r2SCAN ΔSCF run on IGZO (InGaZnO4) (P2/m, monoclinic), complex formed by an Al atom occupying a Zn lattice site and a vacant In site, Ga and Zn ordered in rows, charge -2, on the In site with 6 O at 2.15 to 2.21 Å, atom: O with 1 Al at 1.75 Å and 2 In at 2.11 Å, 1.7 Å from the defect (remark: such values missed their lab check) finished: core-level O 1s binding-energy shift (relative to the same site in the perfect crystal) = -0.99 eV, core-level O 1s binding-energy shift (relative to the mean over O's sites in the perfect crystal) = -1.23 eV, initial-state part of the O 1s shift (relative to the same site in the perfect crystal) = -1.46 eV, final-state (screening) part of the O 1s shift (relative to the same site in the perfect crystal) = 0.47 eV